First-principles data

We ran harmonic transition-state theory on RPBE//rev-vdW-DF2 on the surface reaction AlI3(ads) → AlI2(ads) + I(ads) on Al/Sc-terminated Al3Sc(111) initially covered with 7.7 Br adatoms per nm² (1.16 nm² cell) (remark: may be too fast, as any rise to the separated fragments isn't counted; the reactant is unbound in this method, so this means little) and found that its 200 °C forward rate constant, log10(k/s⁻¹) is -4.2, its 300 °C forward rate constant, log10(k/s⁻¹) is -1.3 and its 400 °C forward rate constant, log10(k/s⁻¹) is 0.7.